First-principles data

Crystal	Space group	Functional	Result
Co4Ni8Pt	C2/m	r²SCAN	Co spin moment magnitude (with SOC) 2.02 μ_B; Ni spin moment magnitude (with SOC) 0.80 μ_B; Pt spin moment magnitude (with SOC) 0.36 μ_B; total spin moment M_spin with spin–orbit coupling (SOC) 13.77 μB per formula unit
Li3Sc2US6	C2/m	r²SCAN	U spin moment magnitude (with SOC) 2.23 μ_B; total spin moment M_spin with spin–orbit coupling (SOC) 2.88 μB per formula unit
Cr2C	Pnma	r²SCAN	3d-projected local density of states at the Fermi level per eV per chromium atom 0.95; 2p-projected local density of states at the Fermi level per eV per carbon atom 0.11
CoAuSe2	P2_1/m	r²SCAN	average volume per atom 19.7 A^3/atom
GdPt2Sn	P6_3/mmc	r²SCAN	unscreened intraband plasma energy 4.87 eV; lowest unscreened intraband plasma energy over electric-field directions 3.38 eV; lowest plasmon energy 13.35 eV; localised surface plasmon Q factor (−ε1/ε2) for 633 nm light 0.20; solar energy absorption of an opaque layer 44 %; visible light transmittance of a 10 nm film 43 %
Nb2Pd8Pt	C2/m	r²SCAN	σ_abs/V for a small spherical nanoparticle in water at λ = 400–700 nm 8.6 μm²/μm³; σ_abs/V for a small spherical nanoparticle in water at λ = 700–1350 nm 3.2 μm²/μm³
LaMgGa2	Pnma	r²SCAN	La 5d orbital occupancy per atom 2.2; normalized first moment of the occupied La 5d projected density of states about EF -1.58 eV; La 4f orbital occupancy per atom 0.1; normalized first moment of the occupied La 4f projected density of states about EF -1.17 eV; Ga 4s orbital occupancy per atom 1.2; normalized first moment of the occupied Ga 4s projected density of states about EF -6.20 eV
Y3Mg2Ir2PtZn	Amm2	r²SCAN	principal EFG component Vzz at the Mg site -0.75 ×10²¹ V/m²; EFG asymmetry (Mg) 0.32; magnitude of CQ(Mg) 3.61 MHz; highest Mg NQR frequency 1.06 MHz; principal EFG component Vzz at the Zn site -1.97 ×10²¹ V/m²; EFG asymmetry (Zn) 0.11
KNaCe2Br8	P2/m	r2SCAN+U	magnitude of CQ(Na) 1.88 MHz; highest Na NQR frequency 0.950 MHz
SrMnN2	Cmce	r²SCAN	average spin moment per Mn atom including induced moments 2.27 μ_B
La6P2SeS3	C2/m	r2SCAN+rVV10	stiffness coefficient c11 184 GPa; stiffness coefficient c12 28.3 GPa; stiffness coefficient c13 33.0 GPa; stiffness coefficient c22 141 GPa; stiffness coefficient c23 77.9 GPa; stiffness coefficient c33 133 GPa
Cs2UW3O12	P2/m	r2SCAN+U	W 5d orbital occupancy per atom 3.0; normalized first moment of the occupied W 5d projected density of states about EF -6.68 eV; O 2p orbital occupancy per atom 4.8; normalized first moment of the occupied O 2p projected density of states about EF -5.04 eV